Simulation summary

TiTaSi2 (P-6m2), (11-20) surface, 4.4 Å film | DFT (PBEsol) | mean distance to the nearest neighbour: 2.549 Å | distance between the film's outermost nuclei: 2.574 Å | shortest distance between two atoms: 2.510 Å
ilmenite zinc metastannate, gallium-for-zinc substitution (Ga_Zn), 1 in 8 | DFT (PBEsol) | lattice constant a: 5.329 Å | lattice constant c: 14.03 Å | mean distance from the doped site to its 6 nearest neighbours: 2.060 Å | change in volume per atom: 0.453 %